At the DFT-HSE06 level, Na5PrW4O16 (I41/a) (remark: 4f levels left out) shows a calculated bandgap of 6.3 eV.